Calculated properties

With SevenNet-0 (machine-learned potential), we obtain for ScFeO3 in Amm2 (remark: not the ground state) a lowest optical phonon at the zone centre (negative if imaginary) of 176.0 cm⁻¹.

With PBE0, we obtain for Tl2BiOF5 in I4mm (on the lattice of Cs2BiOF5) a lowest optical phonon at the zone centre (negative if imaginary) of -50.18 cm⁻¹.